Calculated properties

At the DFT (PBEsol) level, P substituting for Te in Sb3Te2 (space group R-3m) (1 in 26) shows a ΔE_sub of 0.89 eV. At the rMS-RPBEl level, substitutional molybdenum on the tungsten site (Mo_W) (site 1 of 2) in Ir3Ru3W2 (space group #187) (1 in 6) (remark: doubtful: it includes the strain energy of another functional's geometry) shows a ΔE_sub of 0.07 eV. At the DFT (PBEsol) level, substitutional nitrogen on the carbon site (N_C) (next to 6 Zr) in Al2Zr3HfC2 (space group #156) (1 in 8) shows a ΔE_sub of -2.20 eV. At the DFT (PBEsol) level, substitutional cadmium on the bismuth site (Cd_Bi) in a sheet of Bi2Sb2S3Te3 (1 in 4) (remark: doubtful) shows a ΔE_sub of 0.24 eV. According to HSE06+D3(BJ), substitutional indium on the tin site (In_Sn) (next to 6 Se) in Sn2Ge2S3Se5 (space group #156) (1 in 6) (remark: doubtful: it includes the strain energy of another functional's geometry) has a ΔE_sub of 0.54 eV. According to r2SCAN+D4, I substituting for Te in ZnSb2Te (space group R3m) (1 in 7) has a ΔE_sub of 0.13 eV. According to r2SCAN+rVV10, substitutional manganese on the cobalt site (Mn_Co) in SnCoF6 (space group #148) (1 in 4) (remark: doubtful: it includes the strain energy of another functional's geometry) has a ΔE_sub of -2.07 eV. According to rVV10, substitutional bismuth on the sulfur site (Bi_S) (site 3 of 3) in HfS3 (space group #11) (1 in 24) has a ΔE_sub of 4.30 eV.